Simulation summary

Within r2SCAN+rVV10, wurtzite-structure AlN alloyed with Sc at 41.7% cation-site occupancy, Sc atoms filling entire columns along c (stress-free conditions, Al₂₈Sc₂₀N₄₈ computational cell, 48 formula units reversing polarization by the lowest-barrier unconstrained path located) (remark: not checked against measurements) is found to have an energy barrier for polarization reversal of 56.3 meV per formula unit. interstitial Ru in amorphous Ta₅₀C₂₅N₂₅ (seeded in the largest open-volume sites and relaxed, site-averaged) was studied in r²SCAN (remark: a learned potential made the glass), where its q_Bader(Ru) at the energy minimum equals -0.20 e, its Bader atomic volume of Ru in the relaxed resting position equals 15.2 Å³, its magnetic moment on Ru at its relaxed site equals 0.0 μB and its minimum interatomic distance to Ru at its resting site equals 2.10 Å. Within CCSD(T)//ωB97X-D3(BJ), the electron-induced dipolar dissociation of gaseous MgF₂ into F⁻ and MgF⁺ (remark: not checked against measurements) is found to have a thermochemical onset at 0 K of 10.50 eV. Within r²SCAN, CrB-type ScSi [Cmcm] (remark: not checked against measurements) is found to have a ballistic conductance per unit area across the (001) plane of 0.819 ×10¹⁵ S/m², a ballistic conductance per unit area across the (100) plane of 0.250 ×10¹⁵ S/m², a ballistic conductance per unit area across the (010) plane of 0.321 ×10¹⁵ S/m², a ballistic conductance per unit area across the (110) plane of 0.269 ×10¹⁵ S/m², a ballistic conductance per unit area across the (101) plane of 0.627 ×10¹⁵ S/m² and a ballistic conductance per unit area across the (011) plane of 0.772 ×10¹⁵ S/m². Within PBEsol on HSE06 geometries, germanium incorporated on the aluminum sublattice (Ge_Al) in α-aluminum oxide [R-3c, no. 167] (charge 0, spin 1/2, about C3 symmetry, nucleus: Al with 6 O at 1.85 to 1.97 Å, 3.59 Å from the atom with the most spin, mean of 3 alike) (remark: this charge is never the stable one) is found to have a quadrupole coupling constant C_Q(²⁷Al) of 2.15 MHz and an atomic spin population (Voronoi partitioning) of 0.003 electrons. An O atom (bonded to 2 In and 2 Zn at 1.96 to 2.22 Å) in amorphous In-Ga-Zn oxide (In:Ga:Zn = 4:2:3) (defect-free, quenched sample 2) was studied in HSE06 on r2SCAN geometries (remark: such values missed their lab check; a learned potential made the glass), where its oxygen-17 quadrupolar coupling C_Q equals -1.56 MHz. Within r2SCAN on r2SCAN+rVV10 geometries, a C atom (bonded to H and 2 C; C-C 1.38 to 1.40 Å; one of 2 alike) of gaseous benzaldehyde (isolated-molecule calculation) is found to have an initial-state Bader charge of C (no core hole) of -0.06 e, a Bader charge on C in the core-hole state, including the charge of the hole of -1.22 e and a highest minus lowest initial-state C 1s core-level shift (CLS) among like atoms of 0.15 eV. Within PBE0-D3(BJ), the gas-phase reaction TiCp2F2 → TiCp2F + F is found to have a Ti-F bond length to the leaving ligand in the reactant of 1.818 Å, a total bond order to the leaving ligand (Wiberg-Mayer analysis) of 0.75, a reciprocal of the compliance constant of the bond that breaks of 302 N/m, a QTAIM charge of the leaving ligand in the reactant of -0.69 e and an electronic dissociation energy to unrelaxed fragments of 501 kJ/mol. the decomposition of the RuCl adsorbate to Ru and Cl adatoms on ruthenium (0001) was studied in r2SCAN+rVV10//rev-vdW-DF2 (remark: this method puts whole depositions too far uphill), where its energy of reaction with all species adsorbed separately equals -0.18 eV. An O atom (bonded to 1 In and 2 Ga; 2.80 Å from the defect) at an O vacancy (charge +2; the missing O was bonded to 1 In and 2 Ga; nearest metals Ga at 2.1 Å, Ga at 2.3 Å, Ga at 2.5 Å, In at 2.9 Å and Ga at 2.9 Å) in amorphous In-Ga-Zn oxide (In:Ga:Zn = 1:4:1) was studied in LAK on r2SCAN geometries (remark: such values missed their lab check; a learned potential made the glass), where its oxygen-17 quadrupolar coupling C_Q equals 4.78 MHz. The hop of a single Mg impurity into an adjacent Mo vacancy in cubic molybdenum (Mo) [Im-3m, no. 229] (jump vector (0.5, 0.5, 0.5) in fractional coordinates, jump length 2.73 Å) was studied in RPBE (remark: not checked against measurements), where its migration barrier equals 0.57 eV. The reaction ZrCl2* + F* + SiCl4(g) → ZrCl3* + SiFCl3(g) at the added Zr atom (originally bonded to 6 F) on β-ZrF₄(100) slab with one ZrF₄ unit added (1.54 nm² supercell) was studied in RPBE//r2SCAN+rVV10 (remark: not checked against measurements), where its ligand uptake energy (negative = exothermic) equals -0.15 eV. An O atom (bonded to 1 In, 1 Ga and 1 Zn; 3.31 Å from the defect) at an O vacancy (charge +2; the missing O was bonded to 3 Ga and 1 Zn; nearest metals Ga at 2.1 Å, Zn at 2.3 Å, Ga at 2.4 Å, Ga at 2.4 Å and Ga at 3.1 Å) in amorphous InGaZnO₄ with a low mass density of 5.53 g cm⁻³ was studied in r²SCAN (remark: such values missed their lab check; a learned potential made the glass), where its oxygen-17 quadrupolar coupling C_Q equals 4.00 MHz and its EFG asymmetry parameter η equals 0.11. Within ωB97M-V//ωB97X-D3(BJ), the AsCl₂⁺ + SH + 2e⁻ channel in electron ionization of gas-phase AsCl₂(SH) (remark: not checked against measurements) is found to have a thermochemical onset at 0 K of 11.07 eV. Within PBEsol ΔSCF on HSE06+D3(BJ) geometries, a Sn atom (bonded to 4 O at 2.17 to 2.25 Å; 6.5 Å into the SnO from the interface) in a stack of amorphous Al2O3 on SnO(001) (remark: atoms' shifts narrowly missed their lab check; one small model of the interface) is found to have a Sn 3d BE shift (reference: mean peak position inside the SnO) of -0.02 eV, a Sn 3d BE shift due to initial-state effects, relative to the average BE inside the SnO of -0.02 eV and a final-state contribution to the Sn 3d core-level shift relative to the mean line inside the SnO of 0.00 eV. cubic indium antimonide (InSb) [F-43m, no. 216] was studied in r²SCAN, where its lattice parameter a equals 6.558 Å. Experimentally, InSb (F-43m) has a = 6.479 Å (zincblende). Within HSE06, the P21/c monoclinic phase of Hf₀.₅Zr₀.₅O₂ with Ce dopants occupying 9.38% of cation sites (σ = 0, single SQS configuration, Zr₁₅Hf₁₄Ce₃O₆₄) (remark: not checked against measurements) is found to have a smallest pseudocubic lattice constant of 5.183 Å, a b_pc (a_pc ≤ b_pc ≤ c_pc) of 5.205 Å and a longest pseudocubic lattice constant of 5.359 Å. the gas-phase reaction HF + SiH(NH2)3 → H2 + SiF(NH2)3 (second reactant: a molecular model of a hydride on nitride; surface modeled: silicon nitride) was studied in ωB97X-D3(BJ), where its ΔS_rxn at 298 K and 1 bar equals -23.4 J/(mol K) and its reaction zero-point energy change ΔE_ZPE equals -12.2 kJ/mol. Within ωB97M-V//ωB97X-D3(BJ), the gas-phase reaction Hf(CH3O)3Cp + Si(O)(OSiH3)2 → Hf(OSi(OCH3)(OSiH3)2)(CH3O)2Cp (second reactant: a molecular model of a silanone, which is an Si=O; surface modeled: silica) (remark: not checked against measurements) is found to have a heat of reaction ΔH at 298 K of -341.7 kJ/mol, a Gibbs free energy of reaction at 100 °C and 1 bar of -261.6 kJ/mol, a Gibbs free energy of reaction at 200 °C and 1 bar of -239.8 kJ/mol, a Gibbs free energy of reaction at 300 °C and 1 bar of -218.2 kJ/mol and a Gibbs free energy of reaction at 400 °C and 1 bar of -196.7 kJ/mol. An oxygen–oxygen defect pair (Oᵢ–Oᵢ) in α-quartz silica (charge -1, spin 1/2, about C1 symmetry, nucleus: Si with 5 O at 1.63 to 1.97 Å, 2.72 Å from the atom with the most spin) was studied in DD-PBE0 on HSE06 geometries, where its atomic spin population (Voronoi partitioning) equals -0.001 electrons. Within r2SCAN (VASP), Tl on Si's site at the intrinsic stacking fault on (111) in SiC [F-43m] (charge -1) is found to have a net atomic charge of Tl from Bader analysis, site nearest the fault plane of 0.8 e, a minimum Tl–C separation for the site nearest the fault plane of 2.158 Å, an off-center displacement of Tl at the site closest to the fault plane of 0.04 Å, a net atomic charge of Tl from Bader analysis, far from the fault of 0.8 e, a shortest Tl–C bond length far from the fault of 2.163 Å and a Tl off-site displacement (far from the fault plane) of 0.00 Å. An O atom (bonded to 3 In and 1 Zn at 2.00 to 2.53 Å) in In-Ga-Zn oxide (amorphous, 3:1:1 metal atomic ratio) (defect-free, melt-quenched sample 4) was studied in HSE06 on r2SCAN geometries (remark: such values missed their lab check; a learned potential made the glass), where its oxygen-17 quadrupolar coupling C_Q equals -2.22 MHz. Ti(NH₃)Cl₄(ads) → Ti(NH₃)Cl₃(ads) + Cl(ads) on TiN(100) with mixed N/Ti termination was studied in harmonic transition-state theory on r2SCAN+rVV10//rev-vdW-DF2 (remark: the same calculation in rev-vdW-DF2 missed its lab check on barriers), where its log10 of the forward rate coefficient in s⁻¹ at 200 °C equals 2.2, its log10 of the forward rate coefficient in s⁻¹ at 300 °C equals 4.0 and its log10 of the forward rate coefficient in s⁻¹ at 400 °C equals 5.3. dissociative electron ionisation of an isolated AlH₂(SH) molecule into AlH(SH)⁺, atomic hydrogen and 2 outgoing electrons was studied in PBE0-D3(BJ)//ωB97X-D3(BJ) (remark: not checked against measurements), where its thermochemical onset at 0 K equals 10.58 eV.